Calculations on tetragonal U<sub>2</sub>AsPS<sub>2</sub> (No. 129) (superlattice with a 2 + 2 repeat) with DFT (PBEsol) yield a total magnetic moment per atom of 0.7 μB per atom.

Experimentally, Cu3Sn (orthorhombic Cu3Ti type, Pmmn) has a formation enthalpy of -0.085 eV/atom. Calculations on tetragonal Cu<sub>3</sub>Sn (No. 139) with vdW-DF-C09 yield a heat of formation of 0.1 eV/atom.

Calculations on SrPbH2O2ClBr (P3m1) (2 + 2 superlattice) with DD-RSH-CAM yield a theoretical band gap E<sub>g</sub> of 5.0 eV.

With WC, we obtain for tetragonal Ba<sub>8</sub>PbGeP<sub>2</sub> (No. 123) (superlattice with a 1 + 1 repeat) (remark: doubtful: it includes the strain energy of another functional's geometry) a heat of formation of -0.7 eV/atom.

Calculations on Zr₂Ti₂TeSSe₆ (Pm) (superlattice period 2 + 2) with DFT-LDA yield a DOS near E<sub>F</sub> (about ±0.4 eV) of 0.376 states/eV per atom.

With BEEF-vdW, we obtain for tetragonal Zr<sub>3</sub>Au<sub>2</sub>In (No. 123) a heat of formation of -0.4 eV/atom.

Calculations on orthorhombic RuBC (No. 25) (superlattice with a 1 + 1 repeat) with AM05 yield a DOS near E<sub>F</sub> (about ±0.4 eV) of 0.681 states/eV per atom.

Calculations on tetragonal Nb<sub>2</sub>Pd (No. 140) with TM yield a DOS near E<sub>F</sub> (about ±0.4 eV) of 1.033 states/eV per atom.

With DFT (PBEsol), we obtain for orthorhombic CrMnP<sub>2</sub> (No. 31) a heat of formation of -0.7 eV/atom.

Calculations on VFeNiPt (P4/mmm) (1 + 1 superlattice) with TPSS (remark: doubtful) yield a total magnetic moment per atom of 0.2 μB per atom.

With PBEsol+DMFT, we obtain for monoclinic ZnRuPt<sub>3</sub> (No. 10) (superlattice with a 1 + 1 repeat) a long-time d-shell moment in the paramagnet (maximum over sites) of 0.280 μ_B, a maximum instantaneous local moment of a d shell of 1.549 μ_B and a quasiparticle mass enhancement of 1.122.

Calculations on triclinic Zr<sub>2</sub>HfGeO<sub>8</sub> (No. 2) (superlattice with a 2 + 2 repeat) with r2SCAN meta-GGA yield a volumetric mass density of 7.062 g cm⁻³, a mean NN distance of 1.914 Å, an a of 6.286 Å, a unit-cell edge length b of 6.363 Å, a lattice constant c of 7.163 Å and an average nearest-neighbor distance around Ge (CN = 4) of 1.793 Å.